Computed values

| formula | system | functional | remark | result |
|---|---|---|---|---|
| Mg-substituted wurtzite ZnO (25% of all cation sites) with neighboring c-plane cation layers filled one by one | fully relaxed Zn36Mg12O48 supercell, single-domain | DFT (r2SCAN) | not checked against measurements | stress-form piezoelectric constant (e33) 1.37 C m⁻²; stress-form piezoelectric constant (e31) -0.61 C m⁻²; stress-form piezoelectric constant (e15) -0.47 C m⁻²; e31,f -1.33 C m⁻² |
| Si0.5Ge0.5 (100) (2x1, H termination, 1 H/dimer atom) | reaction Si-H* + AlMe2(OiPr) → Si-AlMe(OiPr)* + CH4 (ligand exchange on a hydrogen-ended surface), 1.22 nm² surface cell | ωB97M-V//r2SCAN+rVV10 with a CCSD(T) cluster correction | not checked against measurements; one random arrangement of the alloy | activation barrier from the adsorbed state 1.46 eV; transition state energy with respect to the isolated reactants 0.82 eV; reverse activation barrier measured from the adsorbed final state 1.91 eV; ΔE‡_overall, largest rise from any state to a subsequent one, desorption step included 1.46 eV |
| a 2-atom Rh cluster on bare NiSi(010), in the setting Pnma, whose b is the shortest axis | lowest form found, including any reaction with the surface | r2SCAN+rVV10 | this method missed its lab check; may include a change of the surface itself; it reacts with the surface, and a lower structure may well be missing; the thin slab distorts; the surface is metastable, as it has a lower form | per-atom dissociation energy of the supported cluster into isolated adatoms -0.05 eV; energy per atom above the bulk-metal reference -1.01 eV; per-atom atomization energy of the supported cluster, to free atoms and the bare surface 6.80 eV |
| RuCl* → Ru* + Cl* on O-precovered Ru(0001) (11.8 O/nm²) | surface cell area 1.02 nm² | harmonic transition-state theory on r2SCAN+rVV10//rev-vdW-DF2 | the same calculation in rev-vdW-DF2 missed its lab check on clean surfaces' barriers; the layer rearranges into a higher form than its reference, and a lower one may exist; no saddle, and the path may rise further | decadic logarithm of the forward rate coefficient in s⁻¹ at 200 °C 8.3; decadic logarithm of the forward rate coefficient in s⁻¹ at 300 °C 9.0; decadic logarithm of the forward rate coefficient in s⁻¹ at 400 °C 9.5; log10 of the reverse reaction rate per site in s⁻¹ at unit coverages and 300 °C 13.0 |